DFT results

Ni6IrCo (space group P4/mmm) by PBEsol+DMFT → largest local d moment surviving at long times in the paramagnet 1.468 μ_B, largest instantaneous d-shell magnetic moment 1.806 μ_B, mass enhancement m*/m 2.578